First-principles data

According to rev-vdW-DF2, the reaction Ru(CF3C(O)CC(CF3)O)(hfac)* → Ru(hfac)* + CF3C(O)CC(CF3)O* on Ru(0001) (hfac: hexafluoroacetylacetonate) (remark: this method missed its lab check; the barrier may be too low, as DFT didn't follow the whole path; DFT didn't follow the whole path) has a reaction barrier measured from the adsorbed reactant of 0.99 eV.